r²SCAN+U run on tetragonal BaMoO4 finished: density = 4.91 g/cm³, energy above competing phases = -113 meV/atom [experiment: density = 4.975 g/cm³ (298 K)]